Calculated properties

Calculations on tetragonal hafnia (+1.6% [110] uniaxial strain, lateral dimensions fixed) with PBEsol (remark: doubtful: two programs disagree under PBEsol) yield an energy relative to the unstrained cell of 4.050 meV/atom. Calculations on Na2BaSrB2O6 in Cm (-2% biaxial strain in the (100) plane) with r2SCAN yield an energy relative to the unstrained cell of 5.379 meV/atom and a mean in-plane stress, positive in tension of -3.302 GPa. Calculations on FeCo3Pd in P-1 (+0.5% uniaxial strain along [010]) with EAM (force field) yield an energy relative to the unstrained cell of 0.102 meV/atom and a uniaxial stress, positive in tension of 0.606 GPa. With GFN1-xTB (tight binding), we obtain for Pb₄SnSe₅ in R-3m ([1-100] axis strained uniaxially by +1.2%) an energy relative to the unstrained cell of 0.686 meV/atom and a uniaxial stress, positive in tension of 0.728 GPa. With N12, we obtain for Ga₄P₂AsSb in P3m1 (+3% (0001) biaxial strain) an energy relative to the unstrained cell of 18.85 meV/atom and a mean in-plane stress, positive in tension of 4.417 GPa. With r2SCAN, we obtain for indium germanate (In₂Ge₂O₇) in Fd-3m ([110] axis strained uniaxially by -1.2%) an energy relative to the unstrained cell of 1.223 meV/atom and a uniaxial stress, positive in tension of -2.900 GPa. Calculations on fluorite calcium fluoride (+1% [111] uniaxial strain, lateral dimensions fixed) with MACE-MPA-0 (machine-learned potential) yield an energy relative to the unstrained cell of 0.440 meV/atom and a uniaxial stress, positive in tension of 0.993 GPa. With PBEsol, we obtain for CdCoFe₁₄ in Cmmm ((001) biaxial strain, ε∥ = +2.4%, ε⊥ = 0) (remark: doubtful) an energy relative to the unstrained cell of 15.00 meV/atom. With SevenNet-l3i5 (machine-learned potential), we obtain for Mo₄Ti in C2/m ((010) biaxial strain, ε∥ = +3%, ε⊥ = 0) an energy relative to the unstrained cell of 38.92 meV/atom and a mean in-plane stress, positive in tension of 12.31 GPa. With r2SCAN, we obtain for chalcopyrite copper aluminum telluride (+1.6% [100] uniaxial strain, lateral dimensions fixed) an energy relative to the unstrained cell of 1.634 meV/atom and a uniaxial stress, positive in tension of 1.353 GPa. With rigid-ion Morse (force field), we obtain for Li2SiO3 in Cmc21 (+3.6% uniaxial strain along [010], other dimensions held) an energy relative to the unstrained cell of 4.966 meV/atom and a uniaxial stress, positive in tension of 4.169 GPa. With HISS, we obtain for Ca3Ag2Ga in P4/mmm (-2% biaxial strain in the (100) plane) (remark: doubtful) an energy relative to the unstrained cell of 5.068 meV/atom.